formula  symmetry  case  method  remark  result
silver copper aluminum oxide (AgCuAl2O4)  P-6m2  (0001)-plane biaxial strain: -2.4%  M06-SX  -  computed energy gap 2.87 eV
copper bismuth zirconium sulfide (CuBiZrS4)  Imma  -  PET-OMat-S (machine-learned potential)  -  min. optical phonon freq. at Γ (imag. as negative) 38.83 1/cm
potassium sodium lithium antimonide (KNaLiSb)  R3m  -  PBEsol  doubtful: the gap is so narrow that the bands may be inverted  mh* (harmonic average over directions) 0.494 m_e
La-Ag compound LaAg5  P6/mmm  -  LDA  -  atomic volume 19.7 Å³ per atom